Task: estimate the PBEsol result for GeSn6C (P3m1) (+2.4% biaxial strain in the (0001) plane) (remark: without LO-TO splitting).
Answer: ω_max(Γ) 507 cm-1

Q: What does PET-OMat-S+D3(BJ) (machine-learned potential) give for rhombohedral ordered Cd₀.₇₅Zn₀.₂₅Se (R3m, #160) (at 1 GPa) (remark: without LO-TO splitting)?
A: The ω_max(Γ) is 227 cm-1.